| Formula | Space group | System | Method | Remark | Result |
|---|---|---|---|---|---|
| amorphous indium gallium zinc oxide with an atomic ratio of In:Ga:Zn = 1:1:2 | - | O atom (bonded to 2 In and 1 Zn at 1.90 to 2.15 Å), defect-free, quenched sample 3 | r²SCAN with semicore states | such values missed their lab check; a learned potential made the glass | oxygen-17 quadrupolar coupling C_Q 4.74 MHz |
| Si2H6 adsorbed on Mo(110) precovered with 6.2 I per nm² | - | 1.12 nm² cell | optB88-vdW//rev-vdW-DF2 | the same calculation in rev-vdW-DF2 missed its lab check on clean surfaces; it may split as it lands | energy of adsorption (negative = exothermic) -0.41 eV |
| single Ru atom adsorbed on the Ir(111) surface at a biaxial tensile strain of 1.5% | - | - | transition-state theory on PBEsol with r²SCAN+rVV10's prefactor | not checked against measurements; functionals disagree on its spin | jump rate per path along the easiest diffusion direction at 25 °C 8800 s⁻¹; jump rate per path along the easiest diffusion direction at 100 °C 440000 s⁻¹; jump rate per path along the easiest diffusion direction at 250 °C 3.8e+07 s⁻¹; jump rate per path along the easiest diffusion direction at 400 °C 4.5e+08 s⁻¹ |
| InGaZnO4 (amorphous, low density, 5.24 g/cm³) | - | O atom (bonded to 1 In, 1 Ga and 1 Zn; 2.59 Å from the defect) at interstitial H (charge -1; as H on metal; nearest metals In at 1.9 Å, In at 2.1 Å, Ga at 3.1 Å, Ga at 3.1 Å and Zn at 3.4 Å) | LAK on r²SCAN geometries | such values missed their lab check; a learned potential made the glass; usually not the lowest form at this charge | oxygen-17 quadrupolar coupling C_Q 4.95 MHz |
| hydroxylated α-Al2O3(0001) slab carrying 15.3 bridging OH groups per square nanometer of surface | - | C atom (in C3H7Cl2Si; bonded to 2 H and 2 C) of the adsorbed product of the step O-H* + Si(nPr)Cl3 → O-Si(nPr)Cl2* + HCl, coverage 0.73 per nm² | r²SCAN ΔSCF on r²SCAN+rVV10 geometries | not checked against measurements; the product may have lower forms | core-level C 1s binding-energy shift (relative to C bonded to 2 H and 2 C in gaseous Si(nPr)Cl3) -2.11 eV; initial-state part of the C 1s shift (relative to C bonded to 2 H and 2 C in gaseous Si(nPr)Cl3) -1.26 eV; final-state (screening) part of the C 1s shift (relative to C bonded to 2 H and 2 C in gaseous Si(nPr)Cl3) -0.85 eV |
| gaseous BH2(PH3)⁻ | - | singlet, rearranged, anion of: dihydrido(phosphine)boron | ωB97X-D3(BJ) | - | zero-point energy 1.235 eV; lowest normal-mode frequency (harmonic) 224 cm⁻¹; highest harmonic vibrational frequency 2369 cm⁻¹ |
| gas-phase protolysis Ru(C2H5)Cp(CO)2 + CH3OH → Ru(CH3O)Cp(CO)2 + C2H6 | - | - | PW6B95-D3(BJ)//ωB97X-D3(BJ) | the same calculation in ωB97M-V missed its lab check on transition metals' reaction enthalpies | enthalpy change of the reaction at 298 K 6.2 kJ mol⁻¹ |
| gaseous RuCpH⁻ | - | doublet, anion of: (cyclopentadienyl)hydridoruthenium | ωB97X-D3(BJ) | a ground state's spin is unsure | charge on the Ru atom from Hirshfeld population analysis (HPA) -0.04 e; total Hirshfeld charge of the cyclopentadienyl group -0.69 e; Hirshfeld partial charge on the terminal hydrogen bound to the central ruthenium -0.27 e; Hirshfeld Nα − Nβ for the Ru atom 0.86; Hirshfeld spin population of the cyclopentadienyl (Cp) group 0.11; integrated spin density on the monoatomic H ligand of the central Ru (Hirshfeld partitioning) 0.02 |
| Si–N bond cleavage in the silicon nitride cluster model Si(NH2)3-NH2 by two HF molecules in aqueous solution | - | 3 further explicit waters, etchant at 1 mol/L, its parts already together, an alternative to the lowest path found, associative path | ωB97M-V/SMD//B3LYP-D4 | this method missed its lab check; ωB97M-V's Si-N barriers are far below those from measured etch rates | Gibbs free energy barrier at 25 °C (largest rise from the reactants or any preceding minimum) 40.4 kJ mol⁻¹ |
| amorphous Ga2O3 | - | O atom (neighbours Ga at 1.84 Å (which has 4 O), Ga at 1.96 Å (5 O), Ga at 2.04 Å (4 O); 2.48 Å from the defect) at an O vacancy (charge 0; the missing O was bonded to 3 Ga; nearest metals Ga at 1.4 Å, Ga at 1.6 Å, Ga at 2.1 Å, Ga at 3.0 Å and Ga at 3.4 Å) | HSE06 on r²SCAN geometries | such values missed their lab check; a learned potential made the glass | oxygen-17 quadrupolar coupling C_Q 6.26 MHz; electric field gradient asymmetry parameter 0.83 |
| cubic ordered In0.75Al0.25As | No. 215 | Si incorporated on the As sublattice, an ordered alloy | r²SCAN+rVV10 with HSE06 band edges | this method missed its lab check | most positive stable charge 0.00 e; lowest value of q among the stable charge states -1 e |
| reaction HCl* + O* → OH* + Cl* on Si-terminated MnP-type RhSi(011) (axes b < a < c) | - | - | rev-vdW-DF2 | not checked against measurements | reaction energy relative to isolated adsorbed species, without coadsorbate interactions -2.39 eV |